Computed values

When the wet-etch step in which H₃PO₄ in water breaks the Ge-O bond of the GeO₂ cluster model Ge(OH)₃-OGe(OH)₃ (1 further explicit water, etchant at 1 mol/L, associative path) is calculated with LC-ωPBE-D3(BJ)/SMD//B3LYP-D4 (remark: this method missed its lab check), the Gibbs energy of the reactant complex relative to the separated reactants (25 °C) is -8.2 kJ/mol, the Gibbs energy of the first transition state relative to the separated reactants (Ge-O forms and H transfer, 25 °C) is 18.7 kJ/mol, the Gibbs energy of the first intermediate relative to the separated reactants (adduct, 25 °C) is 14.5 kJ/mol, the Gibbs energy of the second intermediate relative to the separated reactants (adduct, 25 °C) is 10.9 kJ/mol, the Gibbs energy of the third transition state relative to the separated reactants (2 H transfers, 25 °C) is 32.7 kJ/mol and the Gibbs energy of the third intermediate relative to the separated reactants (adduct, 25 °C) is 24.6 kJ/mol.
When the breaking of the silicon–germanium bond of Si(OH)₃-GeH₃, a cluster mimicking SiGe, by the F⁻ anion with the NH₄⁺ cation in water (3 further explicit waters, etchant at 1 mol/L, its parts already together, associative path) is calculated with PBE0-D3(BJ)/SMD//B3LYP-D4 (remark: this method missed its lab check), the Gibbs energy of the reactant complex relative to the separated reactants (25 °C) is 11.2 kJ/mol, the Gibbs energy of the first transition state relative to the separated reactants (Si-F forms, 25 °C) is 36.0 kJ/mol, the Gibbs energy of the first intermediate relative to the separated reactants (adduct, 25 °C) is 27.5 kJ/mol, the Gibbs energy of the second transition state relative to the separated reactants (Si-Ge breaks, 25 °C) is 38.2 kJ/mol, the Gibbs energy of the second intermediate relative to the separated reactants (with the bond broken and a new group on the center, 25 °C) is 9.0 kJ/mol and the Gibbs energy of the third transition state relative to the separated reactants (H transfer, 25 °C) is 16.1 kJ/mol.
We ran r2SCAN-D4/SMD//B3LYP-D4 on the aqueous cleavage of the Si-C bond of SiF3-CH=CH2 (a cluster model of a low-k film, as made or after a plasma) by water (3 further explicit waters, in pure water, associative path) (remark: this method missed its lab check) and found that its Gibbs energy of the reactant complex relative to the separated reactants (25 °C) is 26.0 kJ/mol, its Gibbs energy of the first transition state relative to the separated reactants (Si-O forms, 25 °C) is 29.8 kJ/mol, its Gibbs energy of the first intermediate relative to the separated reactants (adduct, 25 °C) is 15.0 kJ/mol, its Gibbs energy of the second transition state relative to the separated reactants (H transfer, 25 °C) is 11.9 kJ/mol, its Gibbs energy of the second intermediate relative to the separated reactants (adduct, 25 °C) is 13.8 kJ/mol and its Gibbs energy of the third transition state relative to the separated reactants (Si-O forms, Si-C breaks and 2 H transfers, 25 °C) is 92.9 kJ/mol.
We ran r2SCAN-D4/SMD//B3LYP-D4 on the aqueous reaction between the OH⁻ anion and Si(OH)₃-F that breaks the Si–F bond (1 further explicit water, etchant at 1 mol/L, associative path) (remark: this method missed its lab check; with so few waters the separated reactants lie too high, so the etchant seems too reactive) and found that its Gibbs energy of the reactant complex relative to the separated reactants (25 °C) is -44.3 kJ/mol, its Gibbs energy of the first transition state relative to the separated reactants (Si-O forms and H transfer, 25 °C) is -0.4 kJ/mol, its Gibbs energy of the intermediate relative to the separated reactants (adduct, 25 °C) is -47.7 kJ/mol, its Gibbs energy of the second transition state relative to the separated reactants (Si-F breaks, 25 °C) is -36.7 kJ/mol and its Gibbs energy of the product complex relative to the separated reactants (25 °C) is -57.9 kJ/mol.
We ran LC-ωPBE-D3(BJ)/SMD//B3LYP-D4 on the aqueous-phase hydrolysis of the Ga-As linkage by water in the Ga(OH)₂(H₂O)-AsH₂ cluster representing GaAs (3 further explicit waters, in pure water, hydrolysis) (remark: this method missed its lab check; includes the metal's uptake of water; the metal may hold too few waters) and found that its Gibbs energy of the reactant complex relative to the separated reactants (25 °C) is -0.3 kJ/mol and its Gibbs energy of the product complex relative to the separated reactants (25 °C) is 2.0 kJ/mol.
We ran r2SCAN-D4/SMD//B3LYP-D4 on the aqueous oxidation of the Si-Si bond of SiH(OH)-SiH2 in the ring SiH(OH)(SiH2)3 (a cluster model of amorphous silicon) by H2O2 (3 further explicit waters, etchant at 1 mol/L, multistep oxidation) (remark: this method missed its lab check) and found that its Gibbs energy of the reactant complex relative to the separated reactants (25 °C) is 19.8 kJ/mol, its Gibbs energy of the intermediate relative to the separated reactants (adduct, 25 °C) is 44.5 kJ/mol, its Gibbs energy of the second transition state relative to the separated reactants (Si-O forms, Si-Si breaks, O-O breaks and 4 H transfers, 25 °C) is 38.0 kJ/mol and its Gibbs energy of the product complex relative to the separated reactants (25 °C) is -532.3 kJ/mol.
We ran ωB97M-V/SMD//B3LYP-D4 on the Ga(OH)₂(H₂O)-PH₂ + HO₂⁻ reaction in aqueous solution (Ga–P bond oxidation, GaP cluster model) (3 further explicit waters, etchant at 1 mol/L, multistep oxidation) (remark: this method missed its lab check; includes the metal's uptake of water; the metal may hold too few waters) and found that its Gibbs energy of the reactant complex relative to the separated reactants (25 °C) is -51.0 kJ/mol, its Gibbs energy of the intermediate relative to the separated reactants (with the bond whole and no new group other than water on the metal after the oxidant has split, 25 °C) is -372.9 kJ/mol and its Gibbs energy of the second transition state relative to the separated reactants (Ga-P breaks and 2 H transfers, 25 °C) is -324.2 kJ/mol.
We ran ωB97M-V/SMD//B3LYP-D4 on the wet-etch step in which aqueous HF₂⁻ and NH₄⁺ together break the Ge-Si bond of the SiGe model GeH(SiH₃)₂-SiH₃ (3 further explicit waters, etchant at 1 mol/L, its parts already together, direct path with no adduct) (remark: this method missed its lab check) and found that its Gibbs energy of the reactant complex relative to the separated reactants (25 °C) is 25.9 kJ/mol, its Gibbs energy of the transition state relative to the separated reactants (Ge-F forms, Ge-Si breaks and H transfer, 25 °C) is 175.0 kJ/mol and its Gibbs energy of the product complex relative to the separated reactants (25 °C) is 21.5 kJ/mol.
We ran PBE0-D3(BJ)/SMD//B3LYP-D4 on the aqueous cleavage of the Sc-N bond of ScF2(H2O)-NHSc(OH)2(H2O) (a cluster model of ScN) by HF with H3O⁺ (3 further explicit waters, etchant at 1 mol/L, its parts already together, a path on which the metal first binds the new group) (remark: this method missed its lab check; includes the metal's uptake of water; the metal may hold too few waters; forms with a further bridge, which can be much lower, were left out) and found that its Gibbs energy of the reactant complex relative to the separated reactants (25 °C) is -136.2 kJ/mol, its Gibbs energy of the first transition state relative to the separated reactants (Sc-F forms, 25 °C) is -112.6 kJ/mol, its Gibbs energy of the intermediate relative to the separated reactants (with the bond whole and a new group other than water on the metal, 25 °C) is -159.2 kJ/mol, its Gibbs energy of the second transition state relative to the separated reactants (Sc-N breaks and H transfer, 25 °C) is -110.5 kJ/mol and its Gibbs energy of the product complex relative to the separated reactants (25 °C) is -231.4 kJ/mol.
When SiH(CH₃)₂-OSiH₃ (cluster model of a silylated oxide or low-k film) undergoing Si-O bond cleavage by F⁻ in water (3 further explicit waters, etchant at 1 mol/L, associative path) is calculated with LC-ωPBE-D3(BJ)/SMD//B3LYP-D4 (remark: this method missed its lab check), the Gibbs energy of the reactant complex relative to the separated reactants (25 °C) is 42.2 kJ/mol, the Gibbs energy of the first transition state relative to the separated reactants (Si-F forms, 25 °C) is 63.6 kJ/mol, the Gibbs energy of the intermediate relative to the separated reactants (adduct, 25 °C) is 64.8 kJ/mol, the Gibbs energy of the second transition state relative to the separated reactants (Si-O breaks, 25 °C) is 78.6 kJ/mol and the Gibbs energy of the product complex relative to the separated reactants (25 °C) is 66.0 kJ/mol.
We ran LC-ωPBE-D3(BJ)/SMD//B3LYP-D4 on Si-O bond breaking by H₂F₃⁻ in the water-solvated Si(CH₃)(OH)₂-OSi(OH)₃ cluster model of a low-permittivity organosilicate (3 further explicit waters, etchant at 1 mol/L, associative path) (remark: this method missed its lab check) and found that its Gibbs energy of the reactant complex relative to the separated reactants (25 °C) is 4.9 kJ/mol, its Gibbs energy of the first transition state relative to the separated reactants (Si-F forms and 2 H transfers, 25 °C) is 67.1 kJ/mol, its Gibbs energy of the first intermediate relative to the separated reactants (adduct, 25 °C) is 54.7 kJ/mol, its Gibbs energy of the second intermediate relative to the separated reactants (adduct, 25 °C) is 51.1 kJ/mol, its Gibbs energy of the third transition state relative to the separated reactants (Si-O breaks, 25 °C) is 56.9 kJ/mol and its Gibbs energy of the product complex relative to the separated reactants (25 °C) is 1.6 kJ/mol.
When the aqueous cleavage of the Si-O bond of Si(CH3)2(OH)-OSiH3 (a cluster model of a low-k organosilicate) by H3PO4 with H3O⁺ (3 further explicit waters, etchant at 1 mol/L, its parts already together, direct path with no adduct) is calculated with r2SCAN-D4/SMD//B3LYP-D4 (remark: this method missed its lab check), the Gibbs energy of the reactant complex relative to the separated reactants (25 °C) is 17.2 kJ/mol, the Gibbs energy of the transition state relative to the separated reactants (Si-O forms, Si-O breaks and 2 H transfers, 25 °C) is 85.5 kJ/mol and the Gibbs energy of the product complex relative to the separated reactants (25 °C) is 24.2 kJ/mol.